DFT results

the reaction CH2CH2NH2* → CHCH2NH2* + H* on Co/Si-terminated CoSi2(110) / RPBE//rev-vdW-DF2 (remark: not checked against measurements) / reaction energy with each species adsorbed separately: 0.31 eV
one Sr atom on free-standing monolayer 1H-MoSe2 with two neighbouring empty Se columns / rev-vdW-DF2 on r2SCAN+rVV10 geometries (remark: the same calculation in r2SCAN+rVV10 missed its lab check) / E_ads at the most favorable site, referenced to the isolated atom, positive for binding: 3.48 eV / energy at the penetration transition state, referenced to the free atom: -2.60 eV / most favourable site energy, adatom on the perfect sheet taken as zero: -2.48 eV / energy change from an adatom on the pristine sheet to the transition state for crossing the sheet: -1.60 eV
V_O + H near the interface of amorphous Al₂O₃ on beta-Ga₂O₃(2̄01), 0.7 angstroms inside the Al₂O₃ (amorphous) from interface 2 / HISS (remark: one site in one model; a lower structure may be missing; the passivant doesn't stay bonded at the defect; its depth differs with its charge; not checked against measurements) / binding energy (positive if bound) relative to a free H atom (Fermi level at the VBM of β-Ga2O3): 7.15 eV / binding energy (positive if bound) relative to a free H atom (Fermi level at mid-gap of β-Ga2O3): 4.48 eV
In-Ga-Zn oxide (amorphous, 2:1:3 metal atomic ratio), O atom (bonded to 1 In, 1 Ga and 1 Zn; 2.95 Å from the defect) at an O vacancy holding one H (charge -1; as H on metal; the missing O was bonded to 2 In, 1 Ga and 1 Zn; nearest metals In at 2.0 Å, In at 2.2 Å, Zn at 2.5 Å, Ga at 3.0 Å and Zn at 3.1 Å) / r²SCAN (remark: not checked against measurements; a learned potential made the glass; metals trap two of the electrons, and in HSE06 such forms are almost never as stable as charge +1; without the cell's charged background, about 0.2 eV higher per unit of positive charge; with the core hole its sign may differ) / initial-state O 1s core-level binding energy shift relative to the O average in the defect-free film: -0.28 eV / initial-state contribution to the O 1s binding energy shift, referenced to the same atom with no defect present: -0.14 eV
near-interface Ga dangling bond with three N back-bonds at SiO₂ on both polar faces of GaN, 0.7 Å into the GaN from interface 1, the Ga face, (0001), of GaN against SiO2, total charge 0, reaction: among the atoms of Ga-H + H2O, a step that breaks Ga-H and O-H and forms Ga-O, Ga-H and H-H / r2SCAN+rVV10 (remark: one path at one site in one model; not checked against measurements) / initial-state energy EIS referenced to the isolated neutral passivated dangling bond and H₂O(g): -1.71 eV / product-state energy referenced to the isolated neutral passivated defect and gaseous H₂O: -0.79 eV
amorphous Ga-Zn oxide (Ga:Zn = 1:1), Zn atom (bonded to 4 O; 3.64 Å from the defect) at an O vacancy (charge 0; the missing O was bonded to 2 Ga and 1 Zn; nearest metals Ga at 1.2 Å, Ga at 1.7 Å, Zn at 2.7 Å, Ga at 3.1 Å and Zn at 3.3 Å) / r²SCAN (remark: not checked against measurements; a learned potential made the glass; with the core hole its sign may differ) / initial-state Zn 1s core-level binding energy shift relative to the Zn average in the defect-free film: 0.07 eV / initial-state contribution to the Zn 1s binding energy shift, referenced to the same atom with no defect present: -0.08 eV
SiO₂ on 4H-SiC(0001) and (000-1) (model 4), C atom (bonded to 1 C at 1.61 Å and 3 Si at 1.89 to 1.94 Å; 1.3 Å from the defect's centre; 1.2 Å into the 4H-SiC from the interface at the Si face (0001) of 4H-SiC) at a regular C-C bond with added 2 H (charge 0; 0.6 Å into the 4H-SiC from the interface at the Si face (0001) of 4H-SiC) in a stack / r2SCAN ΔSCF on HSE06 geometries (remark: atoms' shifts narrowly missed their lab check; one small model of the interface; the named bond stays whole, and another breaks) / C 1s XPS peak shift toward higher binding energy relative to the mean line inside defect-free 4H-SiC: 0.72 eV
zincblende ZnSe [F4̄3m, cubic], Cu on the Zn site (Cu_Zn), spin state with total moment 1 μB for defect charge 0 and 0 μB for defect charge -1 / HSE06 (remark: such energies were too low in their lab check) / vertical PL energy, conduction band electron captured by the defect at q = 0: 1.57 eV / E_opt (vertical), electron photoionization to the conduction band from charge -1: 1.97 eV / vertical emission energy for radiative capture of a hole by the defect in charge state -1: 0.45 eV / vertical photoionization energy for hole emission from charge state 0: 0.85 eV